Calculated properties

rev-vdW-DF2 run on defect chalcopyrite magnesium gallium selenide finished: density = 4.46 g/cm³, decomposition energy (negative if stable) = -7 meV atom⁻¹